First-principles data

With r2SCAN, we obtain for NaCl ((110) biaxial strain, ε$_∥$ = +2.4%, ε$_⊥$ = 0) a theoretical band gap of 5.8 eV. Measurements on unstrained NaCl (Fm-3m) find a band gap of 8.7 eV (single crystal, direct).
With HSE12+SOC, we obtain for Ba$_4$SnP [P4/mmm, #123] a theoretical band gap of 0.0 eV.